Na₂VF₆ (space group C2/m) / GGA-PBE / formation energy: -2.84 eV/atom
HfZrMoNb2N5 (space group Imm2) / GGA-PBE / density: 9.251 g/cm³ / mean distance to the nearest neighbour: 2.191 Å / lattice constant a: 3.129 Å / lattice constant b: 4.418 Å / lattice constant c: 16.14 Å / mean distance from the Mo site to its 6 nearest neighbours: 2.244 Å